First-principles data

non-crystalline InGaZnO4, O atom (bonded to 3 In and 1 Ga; 3.19 Å from the defect) at interstitial H (charge +1; as a hydroxyl; nearest metals Zn at 2.3 Å, Zn at 2.3 Å, Zn at 2.5 Å, In at 2.6 Å and Ga at 2.9 Å) by r2SCAN (remark: such values missed their lab check; a learned potential made the glass) -> NQCC C_Q for ¹⁷O 1.98 MHz, EFG asymmetry parameter η 0.67
amorphous In-Ga-Zn-O (In:Ga:Zn = 1:3:2), O atom (bonded to 2 Ga and 2 Zn; 3.46 Å from the defect) at an O vacancy holding one H (charge +1; as H on metal; the missing O was bonded to 2 In and 1 Ga; nearest metals Ga at 1.8 Å, In at 2.1 Å, In at 2.2 Å, Ga at 3.1 Å and Ga at 3.2 Å) by HSE06 on r2SCAN geometries (remark: such values missed their lab check; a learned potential made the glass) -> NQCC C_Q for ¹⁷O -2.22 MHz
indium zinc oxide (amorphous, 1 In per 5 Zn), O atom (bonded to 1 In and 3 Zn; 3.64 Å from the defect) at interstitial H (charge +1; as a hydroxyl; nearest metals Zn at 2.3 Å, Zn at 2.4 Å, Zn at 2.4 Å, Zn at 2.5 Å and Zn at 2.9 Å) by HSE06 on r2SCAN geometries (remark: such values missed their lab check; a learned potential made the glass; includes a lasting rearrangement of the glass) -> NQCC C_Q for ¹⁷O 1.73 MHz
amorphous In-Ga-Zn-O (In:Ga:Zn = 4:2:3), O atom (bonded to 2 In, 1 Ga and 1 Zn at 1.92 to 2.20 Å), quenched, defect-free, sample ID 1 by r2SCAN (remark: such values missed their lab check; a learned potential made the glass) -> NQCC C_Q for ¹⁷O 2.04 MHz, EFG asymmetry parameter η 0.80